{"compound": "Ni impurity at the (11-22) symmetric tilt boundary with [1-100] tilt axis in hexagonal close-packed Ru", "system": "Ru substitutional site, 2.3 Å off the boundary plane, 1 solute/0.95 nm²", "method": "DFT (r2SCAN)", "remark": "this method missed its lab check", "E_seg relative to a substitutional site in bulk Ru (negative if bound) [eV]": -0.04}
{"compound": "bare a-InGaZnO4 surface", "system": "surface Ga atom (bonded to 3 O, and to F of the adsorbate; 1.1 Å below the adsorbate-free surface's top heavy atom) beside intact adsorbed MoF6, θ = 0.86 nm⁻²", "method": "r2SCAN on r2SCAN+rVV10 geometries", "remark": "one small patch, and a learned potential made the glass; partly dissociated, with a bond stretched by over 18%; a bond of the surface opens", "initial-state Bader charge of Ga (no core hole) [e]": 1.99, "net Bader charge of the core-ionized gallium atom, core-hole charge included [e]": 2.40}
{"compound": "amorphous SiO2 with 4.1 OH per nm²", "system": "reaction [C2F3O2]* + Ru(EtCp)2 → EtCp* + [C2F3O2]Ru(EtCp) (Ru(EtCp)2 = bis(ethylcyclopentadienyl)ruthenium) at a full inhibitor layer of CF3COOH (bound by CF3COOH + OH* → C2O2F3* + H2O; 3.4 per nm²), 1.45 nm² cell, gas at 10 Pa", "method": "transition-state theory on r2SCAN+rVV10", "remark": "not checked against measurements; crowded by its periodic images; from a constrained structure, not a true saddle; one patch of a glass that a learned potential made; the slab has a lower form; with estimated vibrations", "activation energy for reaction out of the adsorbed state from the Arrhenius equation at 250 °C [eV]": 3.32, "lg(A/s⁻¹) for the forward reaction of the adsorbed reactant, T = 250 °C": 11.1, "base-10 logarithm of the unimolecular rate constant from the adsorbed state in s⁻¹ at 250 °C": -21.0}
{"compound": "amorphous InGaZnO_x (In/Ga/Zn molar ratio 3/1/1)", "system": "nearest metal to an H on metal at an O vacancy holding one H (charge -1; with two electrons trapped on metals)", "method": "LAK ΔSCF on r2SCAN geometries", "remark": "not checked against measurements; a learned potential made the glass; without the cell's charged background, about 0.2 eV higher per unit of positive charge; most sites may ionize in a larger cell; most sites are probably less stable than at charge +1", "Zn 2p core-level shift (CLS) averaged over 5 Zn sites and referenced to the mean Zn binding energy in the defect-free film [eV]": 0.02, "min. ΔBE(Zn 2p) (5 Zn sites, vs. mean Zn BE of the defect-free film) [eV]": -0.39, "highest Zn 2p core-level shift among 5 Zn sites, relative to the mean Zn 2p binding energy of the defect-free film [eV]": 0.86}
{"compound": "HfO2 (amorphous)", "system": "reaction Hf-O + H2O → Hf-OH + H-O of one molecule with one Hf-O bond, one 1.92 Å bond screened for low saddle-point and product energies, nearest neighbours 7 O for the attacked Hf and 2 Hf for the leaving O, whose bond angle is 113°", "method": "r2SCAN+rVV10", "remark": "a learned potential made the glass; the attacked bond doesn't fully break", "theoretical band gap Eg at Γ for the transition structure [eV]": 4.59, "theoretical Γ–Γ gap of the periodic cell in the product configuration [eV]": 4.57}
{"compound": "MoO2(HCl)(NH2)Cl adsorbed on Mo/N-terminated β-Mo2N(001)", "method": "rev-vdW-DF2", "remark": "some starts fell apart, so it may be short-lived", "shortest Mo(adsorbate)–Mo(surface) bond length [Å]": 2.68, "shortest adsorbate-to-substrate Cl–Mo bond distance [Å]": 2.47, "shortest adsorbate-to-substrate N–Mo bond distance [Å]": 2.14, "shortest adsorbate-to-substrate O–Mo bond distance [Å]": 1.97, "d_max(Mo-Cl) within the adsorbate [Å]": 2.91, "adsorbate Cl–H bond length [Å]": 1.32}
{"compound": "the gas-phase dissociative ionization e⁻ + GeMeCl3 → GeCl3⁺ + CH3 + 2 e⁻", "method": "CCSD(T)//ωB97X-D3(BJ)", "remark": "not checked against measurements", "Eth (thermochemical, 0 K) [eV]": 11.87}
{"compound": "SiFI3(ads) on CoSi2(111) with Si termination", "method": "r2SCAN+rVV10//rev-vdW-DF2", "remark": "the same calculation in rev-vdW-DF2 missed its lab check", "adsorbate binding energy (negative = attractive) [eV]": -0.66, "ΔEf [HF(g)/SiH4(g)/HI(g)/H2(g) reference] [eV]": -3.99}